Computed values

Compound, Symmetry, System, Theory, Result
ZrRhSb, F-43m, -, r2SCAN+rVV10, density 8.46 g/cm³; energy above competing phases -296 meV/atom; cohesive energy 5.96 eV/atom
Sc3AlC2, P63/mmc, -, r²SCAN, density 3.14 g/cm³; energy above competing phases 178 meV/atom; cohesive energy 5.63 eV/atom; states at Fermi level 0.44 per eV per atom
BaIn2Ge2, P-3m1, -, r²SCAN, energy of formation -0.45 eV/atom
ordered Ga0.8Al0.2Sb, R3m, -, r2SCAN+rVV10, net moment 0.00 μB/atom
AgZn2AlS4, I-42m, -, r²SCAN, shear modulus 28 GPa; Young's modulus 75 GPa
Zr2Cu2Si3, P4/nmm, (110) surface, r²SCAN, work function 4.20 eV
Er2UCo2, C2/m, -, r²SCAN, energy of formation -0.17 eV/atom
LiGeTe2, P-1, -, r²SCAN, net moment 0.00 μB/atom
(211) trirutile Cr2WO6 surface, -, -, r²SCAN, surface energy 1.49 J/m2
copper(I) hexafluoroantimonate (CuSbF6), R-3, -, r²SCAN, energy of formation -2.18 eV/atom
Sr16V12O39, P1, -, r2SCAN+U, density 5.24 g/cm³; energy above competing phases -3 meV/atom
SrCaTi2O6, Amm2, -, HSE, calculated band gap 3.61 eV